| compound | space group | case | theory | strong-absorption edge at α = 10 × 10⁴ cm⁻¹ [eV] | reflectance R at λ = 589 nm [%] | real part of the complex refractive index at 589 nm | extinction coefficient κ (λ = 589 nm) | real part of the complex refractive index at 193 nm | extinction coefficient κ (λ = 193 nm) |
|---|---|---|---|---|---|---|---|---|---|
| NiCoVSi₃ | R3m, rhombohedral | +2.25% uniaxial strain parallel to [11̄00] | HSE06 | 1.512 | 53.40 | 4.918 | 2.681 | 1.935 | 2.662 |